First-principles data

When *CH<sub>3</sub>CHCH<sub>2</sub> → *CH<sub>3</sub>CHCH + *H over Mo(111) is calculated with harmonic transition-state theory on RPBE//rev-vdW-DF2, the lg(k<sub>fwd</sub>/s⁻¹) at 200 °C is 7.5, the lg(k<sub>fwd</sub>/s⁻¹) at 300 °C is 8.5, the lg(k<sub>fwd</sub>/s⁻¹) at 400 °C is 9.2, the 300 °C reverse rate constant per site at unit coverages, log10(k/s⁻¹) is 6.1 and the log10 of the reaction probability per incident gas molecule at 300 °C is -4.3.

When the surface reaction CH<sub>3</sub>C(C)C(CH<sub>2</sub>)O(ads) + O(ads) → CH<sub>3</sub>C(C)C(CH)O(ads) + OH(ads) on Ru(0001) is calculated with harmonic transition-state theory on r2SCAN+rVV10//rev-vdW-DF2 (remark: the same calculation in rev-vdW-DF2 missed its lab check on barriers), the log10(k<sub>f</sub>/s⁻¹) at 200 °C, per site at unit coverages is -7.1, the log10(k<sub>f</sub>/s⁻¹) at 300 °C, per site at unit coverages is -3.5, the log10(k<sub>f</sub>/s⁻¹) at 400 °C, per site at unit coverages is -1.0 and the 300 °C reverse rate constant per site at unit coverages, log10(k/s⁻¹) is 2.4.

We ran harmonic transition-state theory on r2SCAN+rVV10//rev-vdW-DF2 on the reaction Ir(cod)(Cp)* + O* → Ir(cyclo[CCHCHCHCH])(cod)* + OH* on Ir(211) (cod: 1,5-cyclooctadiene) (remark: the same calculation in rev-vdW-DF2 missed its lab check on barriers) and found that its log10(k<sub>f</sub>/s⁻¹) at 200 °C, per site at unit coverages is -0.8, its log10(k<sub>f</sub>/s⁻¹) at 300 °C, per site at unit coverages is 1.6, its log10(k<sub>f</sub>/s⁻¹) at 400 °C, per site at unit coverages is 3.3 and its 300 °C reverse rate constant per site at unit coverages, log10(k/s⁻¹) is -27.7.

When the reaction Rh(acac)(cod)* → Rh(cyclo[CH2CH2CHCHCH2CHCHCH])(acac)* + H* on Rh(111) precovered with 10.2 H per nm² (1.57 nm² cell, acac: acetylacetonate, cod: 1,5-cyclooctadiene) is calculated with harmonic transition-state theory on optB88-vdW//rev-vdW-DF2 (remark: the same calculation in rev-vdW-DF2 missed its lab check on clean surfaces' barriers; may be too fast, as any rise to the separated fragments isn't counted), the lg(k<sub>fwd</sub>/s⁻¹) at 200 °C is 3.2, the lg(k<sub>fwd</sub>/s⁻¹) at 300 °C is 4.8 and the lg(k<sub>fwd</sub>/s⁻¹) at 400 °C is 6.0.

When the reaction WO2Cl2* + B* → WO2Cl* + BCl* on W(110) is calculated with harmonic transition-state theory on optB88-vdW//rev-vdW-DF2 (remark: the same calculation in rev-vdW-DF2 missed its lab check on barriers; a pose with a barely broken bond is lower), the log10(k<sub>f</sub>/s⁻¹) at 200 °C, per site at unit coverages is 7.5, the log10(k<sub>f</sub>/s⁻¹) at 300 °C, per site at unit coverages is 8.4 and the log10(k<sub>f</sub>/s⁻¹) at 400 °C, per site at unit coverages is 9.0.

We ran harmonic transition-state theory on optB88-vdW//rev-vdW-DF2 on N transfer from adsorbed CH<sub>2</sub>N to the Si/Ti-terminated C54-TiSi<sub>2</sub>(131) surface (unit cell with a < b < c) to give CH<sub>2</sub>* and N* (remark: the same calculation in rev-vdW-DF2 missed its lab check on barriers) and found that its lg(k<sub>fwd</sub>/s⁻¹) at 200 °C is -1.2, its lg(k<sub>fwd</sub>/s⁻¹) at 300 °C is 1.3, its lg(k<sub>fwd</sub>/s⁻¹) at 400 °C is 3.0 and its 300 °C reverse rate constant per site at unit coverages, log10(k/s⁻¹) is -4.5.

We ran harmonic transition-state theory on rev-vdW-DF2 on the reaction Mo(CH3NCH2)(N(CH3)2)3* → Mo(N(CH3)2)3* + CH3NCH2* on Si-terminated hexagonal MoSi2(10-11) (remark: this method missed its lab check on barriers; no saddle, as the path falls straight to the products) and found that its lg(k<sub>fwd</sub>/s⁻¹) at 200 °C is 12.8, its lg(k<sub>fwd</sub>/s⁻¹) at 300 °C is 13.0, its lg(k<sub>fwd</sub>/s⁻¹) at 400 °C is 13.1 and its 300 °C reverse rate constant per site at unit coverages, log10(k/s⁻¹) is 1.3.